First-principles data

a rearranged form of bare C54-TiSi2(001), after adsorbing 7.7 N per nm² (1.57 nm² cell) was studied in r²SCAN+rVV10 (remark: a rebuilt layer, which a real surface needn't reach), where its WF equals 4.67 eV and its work function change relative to the unmodified surface equals 0.17 eV.
Within rev-vdW-DF2, the (110) facet of RuAl, Al/Ru-terminated, with adsorbed CH3C (cell cross-section 1.01 nm^2) is found to have a work function at an adsorbate density of 1.0 nm⁻² of 4.53 eV, a mean net charge per adsorbate from Bader analysis, coverage 1.0 per nm² of -0.59 e, a work function at an adsorbate density of 2.0 nm⁻² of 4.24 eV, a mean net charge per adsorbate from Bader analysis, coverage 2.0 per nm² of -0.63 e, a work function at an adsorbate density of 3.9 nm⁻² of 3.83 eV and a mean net charge per adsorbate from Bader analysis, coverage 3.9 per nm² of -0.64 e.
an adlayer of NH2 on the Al termination of NiAl(100) (cell cross-section 1.0 nm^2) was studied in rev-vdW-DF2 (remark: the surface itself rearranges; at best metastable in rev-vdW-DF2), where its work function at an adsorbate density of 13.1 nm⁻² equals 2.51 eV and its mean net charge per adsorbate from Bader analysis, coverage 13.1 per nm² equals -0.85 e.
A free-standing [001] nanowire (d = 0.64 nm) of ditantalum silicide (I4/mcm, tetragonal) (10-atom Ta6Si4 repeat unit) was studied in RPBE on rescaled r²SCAN geometries (remark: this method missed its lab check on elements' work functions; counted from a Fermi level inside its gap), where its work function Φ equals 3.77 eV.
Ir(111) + 5.2 O/nm² (adsorbed on the bare surface) (0.76 nm^2 surface supercell) was studied in RPBE//r²SCAN+rVV10 (remark: r2SCAN+rVV10 missed its lab check on level shifts), where its WF equals 5.67 eV and its work function change relative to the unmodified surface equals 0.31 eV.